Rh$_{3}$YB$_{2}$ (P6/mmm, no. 191) was studied in DFT-r2SCAN, where its density equals 8.87 g cm⁻³, its energy relative to the most stable decomposition products equals -1 meV atom⁻¹, its cohesive energy per atom equals 6.24 eV/atom and its density of states at the Fermi level equals 0.36 per eV per atom. Within DFT-HSE06, Y2Mg7S10 (P-1) is found to have a calculated bandgap energy of 3.09 eV.